formula	case	method	remark	result
O vacancy near the amorphous Al2O3/amorphous SiO2 interface	at a depth of 4.7 Å in amorphous SiO2 from interface 1, 2-fold coordinated by Si, EF = E_VBM of a-Al2O3, relative to molecular O2	r²SCAN	one site in one model; a lower state of another sort isn't counted; not checked against measurements	E_form(q = +1) 5.62 eV
CH3CH2C(O)CHCHCHCH* on Mo(110)	-	r2SCAN+rVV10//rev-vdW-DF2	the same calculation in rev-vdW-DF2 missed its lab check	ΔE_form with CH4, H2O and H2 gases as the energy reference 4.34 eV
CCHCCHO* on Ru(10-15)	-	RPBE//rev-vdW-DF2	the same calculation in rev-vdW-DF2 missed its lab check	ΔE_form with CH4, H2O and H2 gases as the energy reference 5.40 eV
SiCl2SiCl3 adsorbed on Si-terminated PtSi(011) (axes b < a < c)	-	RPBE//rev-vdW-DF2	the same calculation in rev-vdW-DF2 missed its lab check	ΔE_form with HCl, SiH4 and H2 gases as the energy reference -3.69 eV